Ru2Al3(110) (Os2Al3 structure type) with a single Cl atom adsorbed per surface supercell, 155 Å² surface cell
functional: r²SCAN
mean Al-Cl bond length between added atoms and substrate: 2.42 Å
mean Ru-Cl bond length between added atoms and substrate: 2.51 Å

Al-terminated CsCl-type NiAl(111) with one adsorbed Cl atom per cell, 128 Å² surface cell
functional: r²SCAN
mean Al-Cl bond length between added atoms and substrate: 2.13 Å